At the RPBE//rev-vdW-DF2 level, the reaction chd* → cyclo[CH2CHCHCHCHCH]* + H* on Si-terminated C54-TiSi2(111) (chd: 1,3-cyclohexadiene) (remark: the reactant is unbound in this method, so this means little) shows an intrinsic activation energy of the surface step, from the adsorbed reactant of 0.73 eV.
According to RPBE//rev-vdW-DF2, CH3CH(CH3)CH(CH3)CH3* → CH3CH(CH3)C(CH3)CH3* + H* on the Al-terminated RuAl(100) surface (remark: the reactant is unbound in this method, so this means little) has an intrinsic activation energy of the surface step, from the adsorbed reactant of 2.14 eV.
According to r²SCAN+rVV10//rev-vdW-DF2, the elementary step SiCl2N(CH3)2* + * → SiClN(CH3)2* + Cl* on tetragonal WSi2(112) with Si termination (remark: the same calculation in rev-vdW-DF2 missed its lab check) has an intrinsic activation energy of the surface step, from the adsorbed reactant of 0.27 eV.
At the optB88-vdW//rev-vdW-DF2 level, the reaction N2* → 2 N* on Ir(111) (remark: the same calculation in rev-vdW-DF2 missed its lab check) shows an intrinsic activation energy of the surface step, from the adsorbed reactant of 2.54 eV and a transition-state level on the energy profile, with the gas-phase reactant as zero of 1.94 eV.
According to RPBE//rev-vdW-DF2, Mo(CH2CHCH2)3* → Mo(CH2CHCH2)2* + CH2CHCH2* on Mo(110) has an intrinsic activation energy of the surface step, from the adsorbed reactant of 0.09 eV.
According to optB88-vdW//rev-vdW-DF2, the reaction CN* → C* + N* on W(110) (remark: the same calculation in rev-vdW-DF2 missed its lab check) has an intrinsic activation energy of the surface step, from the adsorbed reactant of 1.48 eV.
According to rev-vdW-DF2, the surface reaction Pt(CH3)2(CO)2(a) → Pt(CH3)(CO)2(a) + CH3(a) over Si-terminated PtSi(011) (axes b < a < c) (remark: this method missed its lab check; it probably has a faster way to split) has an intrinsic activation energy of the surface step, from the adsorbed reactant of 0.29 eV and a transition-state level on the energy profile, with the gas-phase reactant as zero of -1.05 eV.
According to r²SCAN+rVV10//rev-vdW-DF2, the reaction Al(C2H5)(Cp)* → Al(Cp)* + C2H5* on Al-terminated θ-CuAl2(001) (remark: the same calculation in rev-vdW-DF2 missed its lab check; a bond is so stretched that an adsorbate may be little more than its pieces; the path may not begin at the reactant's pose) has an intrinsic activation energy of the surface step, from the adsorbed reactant of 0.30 eV.
At the RPBE//rev-vdW-DF2 level, the loss of one I atom from adsorbed SiH3I to the Ni/Si-terminated NiSi(111) surface, leaving SiH3* and I* (remark: the saddle is mainly another motion than the bond's breaking; the reactant is unbound in this method, so this means little) shows an intrinsic activation energy of the surface step, from the adsorbed reactant of 0.35 eV.
According to r²SCAN+rVV10//rev-vdW-DF2, the reaction H2* → 2 H* on Ru(0001) precovered with 1.9 dmpd per nm² (1.59 nm² cell, dmpd: 2,4-dimethylpentadienyl) (remark: the same calculation in rev-vdW-DF2 missed its lab check on clean surfaces' barriers; an adsorbed state may be short-lived) has an intrinsic activation energy of the surface step, from the adsorbed reactant of 0.00 eV.
At the rev-vdW-DF2 level, the elementary step Al(CH2CHCH2)(C2H5)* → Al(CH2CHCH2)* + C2H5* on NiAl(110) with mixed Al/Ni termination (remark: this method missed its lab check) shows an intrinsic activation energy of the surface step, from the adsorbed reactant of 0.84 eV.
At the optB88-vdW//rev-vdW-DF2 level, CH3NC(CH2)NCH2(ads) → CH3NCCH2(ads) + CH2N(ads) on RhSi(011) with Si termination, MnP structure type, axes b < a < c (remark: the same calculation in rev-vdW-DF2 missed its lab check) shows an intrinsic activation energy of the surface step, from the adsorbed reactant of 0.79 eV.
At the rev-vdW-DF2 level, the elementary step CHNH* → CH* + NH* on CoSi2(110) with mixed Co/Si termination (remark: this method missed its lab check) shows an intrinsic activation energy of the surface step, from the adsorbed reactant of 0.96 eV.
According to optB88-vdW//rev-vdW-DF2, the reaction MoOCl3* → MoCl3* + O* on Si-terminated hexagonal MoSi2(10-11) (remark: the same calculation in rev-vdW-DF2 missed its lab check; the surface itself rearranges) has an intrinsic activation energy of the surface step, from the adsorbed reactant of 0.80 eV and a transition-state level on the energy profile, with the gas-phase reactant as zero of -2.37 eV.
At the optB88-vdW//rev-vdW-DF2 level, CH3C(CH)OH(ads) → CH3C(C)OH(ads) + H(ads) on the Rh(111) surface (remark: the same calculation in rev-vdW-DF2 missed its lab check) shows an intrinsic activation energy of the surface step, from the adsorbed reactant of 0.19 eV.
At the RPBE//rev-vdW-DF2 level, the reaction SiCl2I* → SiClI* + Cl* on Ru/Si-terminated CsCl-type RuSi(110) (remark: the saddle has no imaginary mode on a rigid slab) shows an intrinsic activation energy of the surface step, from the adsorbed reactant of 0.95 eV.
At the rev-vdW-DF2 level, the reaction CoO(iPr-amd)* → Co(iPr-amd)* + O* on Co(0001) (iPr-amd: N,N'-diisopropylacetamidinate) (remark: this method missed its lab check; the saddle has no imaginary mode on a rigid slab; the barrier may be far too high, as the path may not begin at the reactant's lowest pose) shows an intrinsic activation energy of the surface step, from the adsorbed reactant of 0.90 eV.
At the rev-vdW-DF2 level, the surface reaction CHNC(a) → CH(a) + CN(a) over Si-terminated IrSi(011) (axes b < a < c) (remark: this method missed its lab check) shows an intrinsic activation energy of the surface step, from the adsorbed reactant of 1.02 eV.
According to optB88-vdW//rev-vdW-DF2, the reaction Al(iPr-amd)* → Al* + iPr-amd* on Al/Co-terminated CoAl(110) (iPr-amd: N,N'-diisopropylacetamidinate) (remark: the same calculation in rev-vdW-DF2 missed its lab check; the program warned about an electronic state; DFT didn't follow the whole path) has an intrinsic activation energy of the surface step, from the adsorbed reactant of 2.07 eV.
According to rev-vdW-DF2, the loss of one Cl atom from adsorbed Al(CH3)ClF to the Al/Ir-terminated IrAl(110) surface, leaving Al(CH3)F* and Cl* (remark: this method missed its lab check) has an intrinsic activation energy of the surface step, from the adsorbed reactant of 0.33 eV and a transition-state level on the energy profile, with the gas-phase reactant as zero of -1.74 eV.
According to rev-vdW-DF2, COOH(ads) → COH(ads) + O(ads) on the Pt(111) surface (remark: this method missed its lab check) has an intrinsic activation energy of the surface step, from the adsorbed reactant of 2.22 eV.
According to optB88-vdW//rev-vdW-DF2, the reaction Ti(N(CH3)2)3(NH2)(Cp)* → Ti(N(CH3)2)3(Cp)* + NH2* on N/Ti-terminated TiN(100) (remark: the same calculation in rev-vdW-DF2 missed its lab check) has an intrinsic activation energy of the surface step, from the adsorbed reactant of 0.76 eV.
At the RPBE//rev-vdW-DF2 level, the surface reaction PF_ad → F_ad + P_ad on the Ni termination of δ-Ni2Si(100) (unit cell with b < a < c) shows an intrinsic activation energy of the surface step, from the adsorbed reactant of 0.72 eV.
At the optB88-vdW//rev-vdW-DF2 level, the dissociation of Ta(NH2)F* into Ta(NH)F* and H* on N-terminated ε-TaN(10-11) (remark: the same calculation in rev-vdW-DF2 missed its lab check) shows an intrinsic activation energy of the surface step, from the adsorbed reactant of 0.88 eV.
At the RPBE//rev-vdW-DF2 level, the reaction Mo(NH2)(PF3)* → Mo(NH)(PF3)* + H* on Mo/N-terminated β-Mo2N(001) shows an intrinsic activation energy of the surface step, from the adsorbed reactant of 1.31 eV.
At the optB88-vdW//rev-vdW-DF2 level, the cleavage of adsorbed CH3NC into CH3N* and C* at the γ-TiAl(110) surface terminated by Al atoms (remark: the same calculation in rev-vdW-DF2 missed its lab check) shows an intrinsic activation energy of the surface step, from the adsorbed reactant of 0.74 eV.
At the rev-vdW-DF2 level, the reaction Al(C2H5)(MeCp)* → Al(MeCp)* + C2H5* on Al/Sc-terminated Al3Sc(111) (remark: this method missed its lab check) shows an intrinsic activation energy of the surface step, from the adsorbed reactant of 0.60 eV.
According to rev-vdW-DF2, NbI2* → NbI* + I* on the Si-terminated NbSi2(10-12) surface (remark: this method missed its lab check; the surface itself rearranges) has an intrinsic activation energy of the surface step, from the adsorbed reactant of 0.41 eV.
According to r²SCAN+rVV10//rev-vdW-DF2, CH3CCH(ads) → CH2CCH(ads) + H(ads) on the Cu(111) surface (remark: the same calculation in rev-vdW-DF2 missed its lab check) has an intrinsic activation energy of the surface step, from the adsorbed reactant of 1.35 eV and a transition-state level on the energy profile, with the gas-phase reactant as zero of -0.43 eV.